First-principles data

formula & system & method & remark & result \\
\hline
clean W(110) & reaction [C6H6N]* + AlCl3 → Cl* + [C6H6N]AlCl2* at a full inhibitor layer of aniline (bound by aniline → C6H6N* + ½ H2; 2.7 per nm²), 1.48 nm² cell & rev-vdW-DF2//r2SCAN+rVV10 & not checked against measurements & ETS relative to the separated reactants -0.44 eV; energy barrier with respect to the adsorbed state 1.15 eV; ΔEr for forming the adsorbed products from the non-interacting reactants -1.28 eV \\
OH-terminated amorphous HfO2 (6.7 OH nm⁻²) & reaction [C7H5O2]* + HfCl4 → Cl* + [C7H5O2]HfCl3* at a full inhibitor layer of benzoic acid (bound by PhCOOH + OH* → C7H5O2* + H2O; 5.0 per nm²), less one molecule per cell,, 1.19 nm² cell, gas at 10 Pa & transition-state theory on optB88-vdW//r2SCAN+rVV10 & not checked against measurements; an unconfirmed saddle; one patch of a glass that a learned potential made; with estimated vibrations & log10[k(250 °C)/s⁻¹] for the adsorbed precursor state reacting 7.0 \\
bare TiN(100) & reaction [C2H5O]* + HfCl4 → Cl* + [C2H5O]HfCl3 at a full inhibitor layer of ethanol (bound by EtOH → C2H5O* + ½ H2; 6.7 per nm²), 1.78 nm² cell, gas at 10 Pa & transition-state theory on r2SCAN+rVV10 & not checked against measurements; from a constrained structure, not a true saddle; the constraint may raise the top; with estimated vibrations & log10 of the frequency factor for reaction of the adsorbed molecule in s⁻¹ at 250 °C 11.6; log10[k(250 °C)/s⁻¹] for the adsorbed precursor state reacting -3.5 \\
OH-terminated amorphous SiO2 (4.1 OH nm⁻²) & reaction O-[C3H9Si]* + Si(NCO)4 → O-Si(NCO)3* + [C3H9Si]NCO at a full inhibitor layer of (dimethylamino)trimethylsilane (bound by SiMe3(NMe2) + H* → SiC3H9* + C2H7N; 2.8 per nm²), less one molecule per cell,, 1.45 nm² cell & rev-vdW-DF2//r2SCAN+rVV10 & not checked against measurements; one patch of a glass that a learned potential made; the slab has a lower form & ETS relative to the separated reactants 1.74 eV; energy barrier with respect to the adsorbed state 2.48 eV; ΔEr for forming the adsorbed products from the non-interacting reactants -0.27 eV; reaction energy from the separated reactants to the separated products 0.00 eV \\